crystal & symmetry & case & theory & remark & result \\
\hline
non-crystalline SiO$_{2}$ with 4.1 surface OH per nm² & - & reaction O-H* + (O)2AlMe* → (O)3Al* + CH4 (later ligand exchange; following O-H* + AlMe3 → O-AlMe2* + CH4 and then O-H* + O-AlMe2* → (O)2AlMe* + CH4; the grafted Al is bonded to two O and one OH of the surface), A = 1.45 nm² per surface cell & transition-state theory on ωB97M-V//r2SCAN+rVV10 & r2SCAN+rVV10 missed its lab check on barriers; one patch of a glass that a learned potential made & decadic logarithm of the kinetic constant for passing over the barrier, k in s⁻¹, at 100 °C -2.0; decadic logarithm of the kinetic constant for passing over the barrier, k in s⁻¹, at 200 °C 1.1; decadic logarithm of the kinetic constant for passing over the barrier, k in s⁻¹, at 300 °C 3.0; decadic logarithm of the kinetic constant for passing over the barrier, k in s⁻¹, at 400 °C 4.4 \\
amorphous InGaZnO4 of low density (5.24 g/cm³) & - & O atom (bonded to 2 In and 1 Zn at 1.93 to 2.15 Å), defect-free, quenched sample 3 & HSE06 on r2SCAN geometries & such values missed their lab check; a learned potential made the glass & nuclear quadrupole coupling constant C_Q of ¹⁷O 4.80 MHz \\
orthorhombic disilicon dinitride oxide & Cmc2$_{1}$ & H interstitial defect complexed with a missing O atom, charge -2, spin 1/2, about C1 symmetry, nucleus: O with 2 Si at 1.62 to 1.64 Å, 3.73 Å from the atom with the most spin & PBEsol on HSE06 geometries & - & a$_{iso}$(¹⁷O) -8.53 MHz; ¹⁷O anisotropic hfi parameter (A∥ − a)/2 -2.22 MHz; ¹⁷O C$_{Q}$ -4.69 MHz; Voronoi atomic spin population ρ 0.027 electrons \\
substrate-free ultrathin HfO$_{2}$ film (polar orthorhombic Pmn21 parent phase, (110) orientation, 5 cation layers) & - & ε$_{∥}$ = +3% (biaxial), both faces clean, (hkl) in the 3.4 × 5.1 × 3.8 Å setting & one-shot HSE06 on r2SCAN+rVV10 orbitals and geometries & this method missed its lab check; the k-mesh can miss a band edge & ionisation energy from the bulk band edge (mean of both faces) 8.01 eV \\
oxidation of the Si–H bond in the silicon cluster model SiH(SiH$_{3}$)$_{2}$–H by aqueous H$_{2}$SO$_{5}$ & - & +3 explicit H2O, [preassociated etchant] = 1 M, one-step oxidation & ωB97M-V/SMD//B3LYP-D4 & this method missed its lab check; probably too high, as this functional overestimates saddles with a long O-O bond & Gibbs energy of the transition state relative to the separated reactants (Si-O forms, H-O forms, Si-H breaks, O-O breaks and H transfer, 25 °C) 144.9 kJ/mol \\
Sn(OH)$_{3}$-OSn(OH)$_{3}$ + 2 HF reaction (aqueous, Sn-O cleavage, SnO$_{2}$ cluster model) & - & 3 additional explicit water molecules, 1 M preassociated etchant, incoming ligand binds to the metal first & LC-ωPBE-D3(BJ)/SMD//B3LYP-D4 & this method missed its lab check; includes the metal's uptake of water; the metal may hold too few waters; forms with a further bridge, which can be much lower, were left out & Gibbs free energy change from the separated reactants to the product complex at 25 °C -117.1 kJ mol⁻¹ \\
free pair of neutral argon and ruthenium atoms & - & lowest state found, referenced to the free atoms & scalar-relativistic MP2 & not checked against measurements & interaction energy at a separation of 0.7 Å 500.1 eV; interaction energy at a separation of 0.8 Å 302.2 eV; interaction energy at a separation of 0.9 Å 182.4 eV; interaction energy at a separation of 1 Å 113.8 eV; interaction energy at a separation of 1.1 Å 72.74 eV; interaction energy at a separation of 1.2 Å 46.97 eV \\
Si(100)-(2×1):H,NH$_{2}$ (one of each per dimer, NH$_{2}$ at the same end of every dimer in a row) & - & band of the symmetric N-H stretch of weakly hydrogen-bonded NH2 bonded to Si (one mode per cell) at the reacting site after the step N-H* + MoO2Cl2 → N-MoO2Cl* + HCl, in-plane cell area of 1.2 nm² & PBEsol & not checked against measurements; the product may have lower forms & IR band intensity per simulation cell (electric field along the surface normal) 13 km/mol \\
surface reaction CH$_{2}$CH_ads → CH$_{2}$C_ads + H_ads on single-crystal Mo(110) & - & - & optB88-vdW//rev-vdW-DF2 & not checked against measurements & reaction energy for separately adsorbed reactants and products -0.22 eV \\
(0001) surface of β-Si$_{3}$N$_{4}$ with 6.0 OH and 6.0 NH groups per square nanometre & - & reaction Ru(tmm)(CO)3 → Ru(tmm)(CO)2* + CO (Ru(tmm)(CO)3 = tricarbonyl(trimethylenemethane)ruthenium) at a full inhibitor layer of bis(dimethylamino)dimethylsilane (bound by SiMe2(NMe2)2 + H* → SiC4H12N* + C2H7N; 2.0 per nm²), surface cell area 1.50 nm², p = 10 Pa & transition-state theory on HSE06-D3(BJ)//r2SCAN+rVV10 & not checked against measurements; from a constrained structure, not a true saddle; the slab has a lower form; with estimated vibrations & log10 of the surface reaction rate constant relative to the adsorbed state, k in s⁻¹, T = 250 °C -22.6 \\
gas-phase dissociation Mo(NtBu)(NMe2)2 → Mo(NtBu)(NMe2) + NMe2 & - & - & B2GP-PLYP-D3(BJ)//ωB97X-D3(BJ) & not checked against measurements; a ground state's spin is unsure & dissociation energy at 0 K 3.44 eV \\
CH3CH(CH3)CH3 adsorbed on Ru(10-11) & - & - & rev-vdW-DF2 & - & adsorbate C–C bond length 1.52 Å \\
amorphous oxide of In and Ga in the atomic ratio 1:1 & - & Ga atom (bonded to 5 O; 3.12 Å from the defect) at interstitial H (charge -1; as H on metal; nearest metals In at 1.8 Å, Ga at 2.7 Å, In at 2.8 Å, Ga at 2.9 Å and Ga at 3.1 Å) & LAK on r2SCAN geometries & such values missed their lab check; a learned potential made the glass; usually not the lowest form at this charge; the sign means little, as η is near 1 & gallium-71 quadrupolar coupling C_Q 13.1 MHz \\
amorphous oxide of In and Zn in the atomic ratio 1:1 & - & O atom (neighbours Zn at 1.96 Å (which has 4 O), In at 2.02 Å (5 O), In at 2.14 Å (6 O)), quenched, defect-free, sample ID 1, 1 eV broadening applied, energy calibrant: measured ZnO peak & LAK with a full core hole on r2SCAN geometries & not checked against measurements; a learned potential made the glass & O K-edge XAS peak cross-section (1st of 3 peaks) 0.97 Mb; cross section at the 2nd of 3 maxima in the O K-edge NEXAFS 0.81 Mb; photoabsorption cross-section σ at the 3rd of 3 O K-edge peaks 0.55 Mb \\
θ-alumina & C2/m & H interstitial defect complexed with F substituting for O, charge 0, at a 3-fold site of O, C1 symmetry, local vibrational mode: the 3rd highest of 3, a bend or wag of H across its bonds to Al and Al & r2SCAN & - & harmonic vibrational frequency 1215 cm-1 \\
amorphous oxide of In and Zn in the atomic ratio 1:3 & - & O atom (neighbours Zn at 1.91 Å (which has 4 O), Zn at 1.92 Å (3 O), Zn at 1.98 Å (4 O), Zn at 2.03 Å (4 O); 2.33 Å from the defect) with the most spin in its sphere at an O vacancy holding two H (charge +1; as two H on metals; the missing O was bonded to 1 In and 3 Zn; nearest metals In at 1.9 Å, Zn at 2.1 Å, Zn at 2.2 Å, Zn at 2.4 Å and In at 3.3 Å) & r2SCAN & a learned potential made the glass; the structure isn't a minimum in HSE06; this form is never the stable one in HSE06 & ¹⁷O isotropic hfcc -36.0 MHz; principal ¹⁷O HFCC (smallest in magnitude) 5.0 MHz; intermediate-magnitude ¹⁷O A-tensor principal component 5.0 MHz; ¹⁷O hyperfine tensor eigenvalue of greatest magnitude -116 MHz \\